Calculated properties

Calculations on Sc grain-boundary diffusion in the (11-21)[1-100] symmetric tilt GB of HCP Ru with DFT-PBEsol (remark: the same calculation in r2SCAN missed its lab check) yield a segregation energy, E_seg, with respect to the most stable bulk site in Ru (negative for attraction) of -0.61 eV.
Calculations on a Zn atom (bonded to 4 O; to 5 O without the defect; 3.59 Å from the defect) at an O vacancy (charge +2; the missing O was bonded to 2 In and 2 Zn; nearest metals In at 2.4 Å, In at 2.4 Å, Zn at 2.5 Å, Zn at 2.5 Å and Zn at 2.8 Å) in amorphous In-Zn mixed oxide with a molar In-to-Zn ratio of 1:2 with DFT-r2SCAN (remark: not checked against measurements; a learned potential made the glass; includes a lasting rearrangement of the glass; without the cell's charged background, about 0.2 eV higher per unit of positive charge; with the core hole its sign may differ) yield an initial-state zinc 1s core-electron binding energy minus its mean value in the film without defects of -0.50 eV and an initial-state ΔBE(Zn 1s) vs. the same atom without the defect of 0.10 eV.